Simulation summary

According to HISS, the Ba-La compound Ba$_{3}$La (Cmmm, #65) (in the Ba$_{3}$Sr lattice) has a calculated band-gap energy of 0.00 eV.
According to HSE06, the calcium hafnium nitride CaHfN$_{2}$ (R$\bar{3}$m, #166) has a calculated band-gap energy of 1.49 eV.
At the HSE06 level, Cs$_{2}$GeF$_{2}$Cl$_{4}$ (I4/mmm, #139) shows a calculated band-gap energy of 4.56 eV.
According to r2SCAN, CaV2O6 (C2/m) (+1% uniaxial strain along [001]) has a calculated band-gap energy of 3.21 eV.
At the HSE06+D3(BJ) level, As$_{2}$Se$_{3}$ (arsenic(III) selenide) (C2/m, #12) shows a calculated band-gap energy of 0.98 eV. As measured, As2Se3 (amorphous) has an optical gap of 1.76 eV (298 K, Tauc gap).
According to DD-r2SCANH, SnSi3O8 (Cmmm) has a calculated band-gap energy of 6.97 eV.
At the PBEsol level, GaScIn2N4 (Cmmm) shows a calculated band-gap energy of 0.85 eV.
At the SCAN+rVV10 level, the silver antimonide AgSb (Fm$\bar{3}$m, #225) shows a calculated band-gap energy of 0.00 eV.
According to HSE06, WRu3 (P63/mmc) has a calculated band-gap energy of 0.00 eV.
At the LDA level, FeCr$_{2}$S$_{4}$ (iron thiochromite) (C2/m, #12) (-2.4% biaxial strain parallel to (001), zero out-of-plane strain) shows a calculated band-gap energy of 0.00 eV.
At the HSE06 level, the copper titanium fluoride Cu$_{2}$TiF$_{6}$ (P$\bar{3}$1m, #162) shows a calculated band-gap energy of 2.57 eV.
According to HSE06+D3, YTeBr (Pmmn, #59) has a calculated band-gap energy of 2.06 eV.
At the r2SCAN+D4 level, ordered Mg$_{0.5}$Cd$_{0.5}$Se$_{0.5}$S$_{0.5}$ (Pmm2, #25) (-0.75% isotropic strain within the (001) plane) shows a calculated band-gap energy of 1.29 eV.
According to HSE06, 2H-aluminium nitride ([0001] axis strained by +2%, remaining dimensions unchanged) has a calculated band-gap energy of 5.52 eV. Measurements on unstrained AlN (2H, P63mc) find a band gap of 6.2 eV (direct).
At the HSE06 level, Bi$_{2}$O$_{2}$Te (bismuth oxytelluride) (I4/mmm, #139) shows a calculated band-gap energy of 0.28 eV.
At the PBEsol level, Li$_{2}$GeSe$_{2}$Te (Imm2, #44) (+1.5% isotropic strain within the (001) plane) shows a calculated band-gap energy of 0.91 eV.
At the LAK level, B2 CoFe (Pm-3m) shows a calculated band-gap energy of 0.00 eV. Experiment gives CoFe (phase not stated) a band gap of 0 eV (metallic, no gap).
According to HSE12s, AgSb$_{2}$F$_{12}$ (silver(II) hexafluoroantimonate) (P$\bar{1}$, #2) has a calculated band-gap energy of 0.00 eV.
According to HSE06, the sodium rubidium thallium fluoride NaRb$_{2}$TlF$_{6}$ (R$\bar{3}$, #148) (-0.75% isotropic strain within the (0001) plane) has a calculated band-gap energy of 5.69 eV.
According to HSEsol, Au5Cu (P-62m) has a calculated band-gap energy of 0.00 eV.
At the HISS+SOC level, HfSiO4 (P4/nbm) shows a calculated band-gap energy of 6.66 eV. In experiments on HfSiO4 (amorphous), the band gap is 6.0 eV.
According to HSE06, AgAlSeTe (Cc) has a calculated band-gap energy of 2.11 eV.
According to optB88-vdW, Ti$_{3}$TaCN$_{3}$ (P4/mmm, #123) has a calculated band-gap energy of 0.00 eV.
At the TPSS level, Ba$_{2}$CaSnSeS$_{3}$ (Pm, #6) shows a calculated band-gap energy of 1.60 eV.